Computed values

DFT-PBE predicts that NbSi2C3 in P3m1 has a density of states N(E) averaged over approximately E_F ± 0.4 eV of 0.361 states/eV per atom.